First-principles data

| formula | case | functional | remark | change in work function after coating (Δφ) [eV] |
|---|---|---|---|---|
| pristine Cu(111) | ordered monolayer of the phosphonic acid C6H6F9O3P (R-PO(OH)2 → RPO3H* + ½ H2, R = 1H,1H,2H,2H-perfluorohexyl), molecular coverage 2.6 nm⁻², 1 per periodic cell | optB88-vdW on rev-vdW-DF2 geometries | this kind of calculation missed its lab check; such changes were mostly too negative; noisy by about 0.05 eV | -0.68 |